| compound | case | method | ionization potential [eV] |
|---|---|---|---|
| SnS | sheet, +0.8% uniaxial strain along a shortest lattice vector | hybrid DFT (HSE06) | 4.77 |